Simulation summary

Crystal	Space group	System	Functional	Remark	Excess energy over the bulk crystal (0 K) [eV/atom]	Excess energy per nominal surface area (0 K) [J/m²]
MoSi2	I4/mmm	free-standing 1.06 nm diameter [100] nanowire, 21 atoms per repeat, as Mo7Si14	DFT (r2SCAN)	not checked against measurements; magnetic here, unlike the bulk, perhaps spuriously	0.795	2.51
trimolybdenum silicide	#223	free-standing [111] NW (diameter 0.42 nm), wire stoichiometry Mo6Si2, 8 atoms in the 1D unit cell	RPBE on rescaled r2SCAN geometries	not checked against measurements; partly reconstructed from the ideal cut	2.092	2.37